Within HSE06 hybrid DFT, GaTi$_{4}$SiC$_{2}$ (P$\bar{6}$m2) (lattice parameters set to Ti$_{4}$CdSiC$_{2}$ values) is found to have a computed band gap of 0.00 eV.
GaAlSSe$_{2}$ (Cm) (Cm ordered phase, 71% dissimilar pairs) was studied in evGW0@r²SCAN, where its computed band gap equals 3.51 eV.
Within DFT (PBEsol), Ag$_{5}$Ba (P6/mmm) is found to have a computed band gap of 0.00 eV.
ordered K$_{0.75}$Rb$_{0.25}$Cl$_{2}$F (I4/mmm) was studied in r2SCAN meta-GGA, where its computed band gap equals 2.69 eV.
SnAl$_{2}$Te (I$\bar{4}$2d) was studied in DFT (PBEsol), where its computed band gap equals 1.06 eV.
ordered Cd$_{0.4}$Hg$_{0.6}$S$_{0.4}$Se$_{0.6}$ (Cm) (-2.4% equibiaxial strain in (100)) was studied in DFT (PBEsol), where its computed band gap equals 0.00 eV.
C19H14F6N2 (P-1) (at 0.5 GPa) was studied in r²SCAN+D3(BJ) (remark: doubtful: the cell isn't fully relaxed), where its computed band gap equals 1.89 eV.
Within HSE06 hybrid DFT, ordered MgSnP$_{1.5}$As$_{0.5}$ (C2) is found to have a computed band gap of 1.89 eV.
Within DFT (PBEsol), MnCo2Ga3 (P4/mmm) (at 4 GPa) is found to have a computed band gap of 0.00 eV.
Within HSE06 hybrid DFT, RuCu$_{3}$Ti$_{2}$ (Cmmm) is found to have a computed band gap of 0.00 eV.
La2Mn2O5 (Pbam) (+3% shear strain between [001] and [010]) was studied in vdW-DF2, where its computed band gap equals 0.00 eV.
Within MVS, ordered Hf$_{2.5}$Zr$_{0.5}$Se$_{4}$ (P1) is found to have a computed band gap of 0.00 eV.
A sheet of WMo2S6 (+4.5% biaxial strain in its plane) was studied in evGW0@PBEsol, where its computed band gap equals 1.78 eV.
ordered In$_{0.5}$Al$_{0.5}$As (P3m1) (lattice parameters set to GaAlAs$_{2}$ values) was studied in GW (G0W0 from r²SCAN), where its computed band gap equals 1.47 eV.
Within BEEF-vdW, Si (C2/m) is found to have a computed band gap of 0.79 eV. Experiment gives Si (cubic, Fd-3m) a band gap of 1.11 eV.
Within DFT (PBEsol), ordered KAl$_{0.5}$Ga$_{0.5}$S$_{2}$ (C2) is found to have a computed band gap of 3.07 eV.